Calculated properties

crystal & space group & method & remark & result \\
\hline
ZnBe5Te6 & P3m1, #156 & HSE06 with spin-orbit coupling where it matters, at 300 K & - & n-type DOS effective mass m_d* at the HSE06 level 1.78 m_e \\
SiP & P63/mmc & HSE06 with spin-orbit coupling where it matters, at 300 K & - & n-type DOS effective mass m_d* at the HSE06 level 2.26 m_e \\
olivine-type NaSmGeO4 & - & hybrid DFT (HSE06) & without spin-orbit coupling & n-type DOS effective mass m_d* at the HSE06 level 0.44 m_e; electron complexity factor (HSE06) 1; HSE06 conduction-band effective mass in the light-mass direction 0.43 m_e; effective mass m* of electrons along the axis of largest mass from the HSE06 hybrid functional 0.48 m_e; minimum same-k energy spacing from the lowest conduction band to the next near the conduction band minimum in HSE06 1.16 eV; assured HSE06 conduction-band complexity factor 1 \\
AlGeSi3Te & R-3m, #166 & HSE06 with spin-orbit coupling where it matters, at 300 K & - & n-type DOS effective mass m_d* at the HSE06 level 1.86 m_e \\